RPBE predicts that a V(Si)^{0} center (site 2 of 9) in CSi3 [Pm] (supercell of 24 atoms) has a density of states within about 0.4 eV of the Fermi energy of 0.186 states/eV per atom.
DFT (r2SCAN) predicts that a N(C) center (next to 4 Ti and 2 W) in WTi3C2 [Ima2] (1 in every 8 substituted) has a density of states within about 0.4 eV of the Fermi energy of 0.587 states/eV per atom.
DFT (PBEsol) gives a Sn(P) center in TiKPBr2 [P-6m2] (1 in every 7 substituted) a density of states within about 0.4 eV of the Fermi energy of 0.201 states/eV per atom.
vdW-DF-C09 gives a V(Au)^{0} center (site 1 of 3) in Al4Au4TaBa [P4mm] (supercell of 30 atoms) a density of states within about 0.4 eV of the Fermi energy of 0.450 states/eV per atom.
TPSS predicts that TaSi4C5 [P3m1] has a density of states within about 0.4 eV of the Fermi energy of 0.210 states/eV per atom.
DFT (PBE) gives MoNbN2 [P-3m1] a density of states within about 0.4 eV of the Fermi energy of 0.447 states/eV per atom.
WC predicts that Ga9NbTaZr [Cm] has a density of states within about 0.4 eV of the Fermi energy of 0.222 states/eV per atom.
rVV10 gives Mo2W2SeTe7 [Pm] a density of states within about 0.4 eV of the Fermi energy of 0.322 states/eV per atom.
rSCAN predicts that NbWVTiO8 [Pmmm] has a density of states within about 0.4 eV of the Fermi energy of 0.424 states/eV per atom, a spin polarization P close to the Fermi level of 58.24 % and a highest spin moment of any atom of 1.756 μB.
DFT (r2SCAN) gives Nb2Hf [P-3m1] a density of states within about 0.4 eV of the Fermi energy of 1.383 states/eV per atom.
DFT (PBE) gives AlGaNAs [R3m] a density of states within about 0.4 eV of the Fermi energy of 0.155 states/eV per atom.
DFT (r2SCAN) predicts that Pt substituting for Pd in Fe3CoPdNi [Amm2] (25% Pt) (remark: doubtful: it relaxed to a cell whose proportions differ from the given one's by over 8%) has a density of states within about 0.4 eV of the Fermi energy of 0.736 states/eV per atom, a spin polarization P close to the Fermi level of -68.40 %, a net μ_spin per cell of 47.68 μB and a highest spin moment of any atom of 3.169 μB.
DFT (PBEsol) predicts that L10 NiFe [P4/mmm] has a density of states within about 0.4 eV of the Fermi energy of 0.788 states/eV per atom, a spin polarization P close to the Fermi level of -31.33 % and a highest spin moment of any atom of 2.564 μB. Experimentally, Fe0.5Ni0.5 (alloy, Fm-3m) has an ordered moment of 2.54 μB (single crystal, for Fe, 300 K, disordered, neutron scattering).
PBE+D3(BJ) predicts that Pt3TiSSe7 [Pm] has a density of states within about 0.4 eV of the Fermi energy of 0.259 states/eV per atom.
DFT (r2SCAN) predicts that Pt2CuAl [P4/mmm] has a density of states within about 0.4 eV of the Fermi energy of 0.210 states/eV per atom.
MS2 gives a Fe(Ni) center in Ni2CoSi6 [P-3m1] (Fe doping level: 25%) a density of states within about 0.4 eV of the Fermi energy of 0.256 states/eV per atom.